First-principles data

At the AM05 level, S substituting for O in ScOF [Pnma] (1 in 16) shows a calculated width of the largest electronic gap close to EF of 3.992 eV and a calculated energy of the lowest unoccupied state relative to the highest occupied state of 3.992 eV. At the mBEEF level, a (0 1 0)-oriented Ga2AlNAs2 surface [#8] (film thickness 3.7 Å) (remark: doubtful: it includes the strain energy of another functional's geometry) shows a surface energy γ of 0.43 J/m². According to r2SCAN, a (1 0 0)-oriented Zr2Ge surface [#139] (film thickness 7.8 Å) has a DOS within ~0.2 eV of EF of 1.141 states/eV per atom. At the r2SCAN+rVV10 level, a neutral tellurium monovacancy (V_Te) (site 4 of 5) in Pt5SSe4Te5 [#156] (45-atom simulation cell) shows an average outward relaxation of the first-neighbor shell around the defect of -0.030 Å and a maximum atomic displacement in the host lattice of 0.108 Å. At the HSE06 level, a (0 1 0)-oriented MgHg2SeTe2 surface [#8] (film thickness 6.8 Å) shows a calculated direct gap Eg,dir of 2.007 eV. According to MN15-L, Ta substituting for Y (site 2 of 2) in YInO3 [P63cm] (1 in 6) (remark: doubtful: the moment doesn't fit the electron count, so bands are partly filled on this k-mesh) has a total spin magnetic moment of the cell of 1.875 μB and a maximum local spin moment of 0.122 μB. According to WC, Ti3VO8 [Immm] (remark: doubtful: it includes the strain energy of another functional's geometry) has a formation energy of -3.10 eV atom⁻¹. According to HSE06, η-Ti3N2 [#166] has a DOS within ~0.4 eV of EF of 0.311 states/eV per atom. At the r2SCAN level, Lu2O2Se [P63/mmc] shows an orientationally averaged effective hole mass (harmonic average) of 0.673 m_0. At the r2SCAN+SOC level, a neutral Ca-on-Au antisite (3-fold site) in Ca2Au3Sn2 [C2/m] (42-atom cell) shows a DOS within ~0.4 eV of EF of 0.316 states/eV per atom. According to SCAN+rVV10, YIr4B4 [#86] has a DOS within ~0.4 eV of EF of 0.283 states/eV per atom. At the PBEsol level, cadmium on the aluminum site (Cd_Al) in Ta4AlC3 MAX phase (16.7% Cd-doped) shows a DOS within ~0.4 eV of EF of 0.276 states/eV per atom. According to r2SCAN+D3(BJ), cadmium on the indium site (Cd_In) in Ag4InBi [#216] (1 of 4 replaced) (remark: doubtful: it includes the strain energy of another functional's geometry) has a substitution energy of 0.23 eV. At the PBEsol level, In4AsNSb2 [#6] shows a formation energy of 0.06 eV atom⁻¹. According to LDA, the (10-10) surface of Hf2Zr3N4 [P-3m1] (11.1 Å film) (remark: doubtful: it includes the strain energy of another functional's geometry) has a surface energy γ of 2.96 J/m². At the PBEsol+SOC level, a (1 0 0)-oriented BaAgSn surface [#129] (film thickness 7.3 Å) shows a calculated bandgap energy of 0.00 eV.